DFT results

Q: What does RPBE//rev-vdW-DF2 give for SiH2I on silicon-terminated CoSi2(111) with a pre-existing 1,4-diisopropyl-1,4-diazabutadiene (iPr-DAD) coverage of 0.7 per nm² (1.49 nm² cell, iPr-dad: 1,4-diisopropyl-1,4-diazabutadiene) (remark: the same calculation in rev-vdW-DF2 missed its lab check on clean surfaces)?
A: The formation energy taking SiH4(g), HI(g) and H2(g) as reference states is -1.15 eV.

Q: What does RPBE//rev-vdW-DF2 give for CHCCCHCO(ads) on Ir(100) (remark: the same calculation in rev-vdW-DF2 missed its lab check)?
A: The formation energy taking CH4(g), H2O(g) and H2(g) as reference states is 7.31 eV.